free-standing (100) film of 6 cation layers cut from body-centred tetragonal (P42/mnm) GaN, indices based on a 5.5 × 5.5 × 3.2 Å unit cell, 2×1 supercell, coverage of 2 H2O per 35 Å² on each side / r²SCAN+rVV10 (remark: not checked against measurements) / energy relative to the bulk wurtzite (P63mc) phase and free H2O at 0 K 48.4 meV per cation / energy of the crystal that it was cut from relative to the bulk wurtzite (P63mc) phase 125.9 meV per cation
a free-standing (110) film of 10 cation layers cut from zinc blende (F-43m) AlN, indexed on a 4.4 × 4.4 × 4.4 Å cell, 2×2 cell, with 3 H2O taken up on each face per 54 Å² cell / r²SCAN+rVV10 (remark: not checked against measurements) / energy relative to the bulk wurtzite (P63mc) phase and free H2O at 0 K -25.5 meV per cation / energy of the crystal that it was cut from relative to the bulk wurtzite (P63mc) phase 47.6 meV per cation